First-principles data

HSE06 run on ordered In0.5Ga0.5O (11-20) [R-3m], slab thickness = 9.0 Å (remark: doubtful: it includes the strain energy of another functional's geometry) finished: E_surf = 1.23 J/m²
r2SCAN+SOC run on lead diselenide [I4/mcm], vanadium substituting for Pb, x_V = 25% (remark: doubtful: the moment doesn't fit the electron count, so bands are partly filled on this k-mesh) finished: net spin magnetic moment per cell = 2.711 μB, max. atomic spin moment m_s = 2.383 μB, largest magnitude of the atomic orbital moment μ_L = 0.103 μB
HSE06 run on MoSi2-type PdTi2 [I4/mmm], La substituting for Ti, on 1 of 18 sublattice sites finished: D(E) averaged from about 0.4 eV below to about 0.4 eV above E_F = 0.546 states/eV per atom
PBEsol run on ZnRh2Ge [P4/mmm], Ir substituting for Rh, on 1 of 16 sublattice sites finished: energy of substitution = 0.63 eV
MACE-MPA-0+D3(BJ) (machine-learned potential) run on Zn4CdS3Te2 [Imm2] finished: bulk modulus K = 60 GPa
HSE06+D3(BJ) run on TaHf4SSe9 [P1], neutral Ta on the Hf site (site 3 of 4), cell size N_atoms = 30 finished: D(E) averaged from about 0.4 eV below to about 0.4 eV above E_F = 0.143 states/eV per atom
HSE06 run on vanadium oxydifluoride [Pnn2] (remark: doubtful) finished: calculated max. energy gap near E_F = 3.486 eV
r²SCAN run on Ni2RuW [I4/mmm] finished: D(E) averaged from about 0.2 eV below to about 0.2 eV above E_F = 1.053 states/eV per atom, average electron speed at the Fermi level = 2.518 10⁵ m/s
r2SCAN+rVV10 run on NbWO4 [I41md], (110) surface, 7.3 Å film finished: E_surf = 1.67 J/m²
PBEsol run on CoRu3Ni2Ga6 [I4mm] finished: mass density = 9.848 g/cc, avg. NN distance r_NN = 2.527 Å, a = 4.190 Å, lattice constant c = 17.25 Å, average distance from Co to its 8 nearest neighbors = 2.541 Å, average distance from Ru to its 8 nearest neighbors = 2.555 Å
SevenNet-0 (machine-learned potential) run on MoHfGe (100) [Pnma], slab thickness = 3.5 Å finished: E_surf = 2.48 J/m²
r2SCAN+rVV10+SOC run on Mg2PdAu4Zn [P4/mmm], Hg substituting for Au, 1 in 16 finished: D(E) averaged from about 0.4 eV below to about 0.4 eV above E_F = 0.290 states/eV per atom
HSE06 run on Ni5Pd (11-20) [P-6m2], slab thickness = 5.1 Å finished: D(E) averaged from about 0.2 eV below to about 0.2 eV above E_F = 0.259 states/eV per atom, near-E_F spin polarization = -5.51 %, max. atomic spin moment m_s = 1.193 μB
PBEsol run on La2O [P4/mmm], neutral H interstitial, 24-atom cell finished: D(E) averaged from about 0.4 eV below to about 0.4 eV above E_F = 0.847 states/eV per atom
LDA run on Pt2Ir, (10-10) film, ~12 Å thick ({211} of the parent cubic lattice), outermost Pt replaced by Ag finished: electron work function = 4.92 eV
HSE06 run on Ca2Cr3O8 [C2/m], (110) surface, 5.1 Å film (remark: doubtful: the run may have ended in a false, metastable or unconverged electronic or spin state) finished: electron work function = 5.57 eV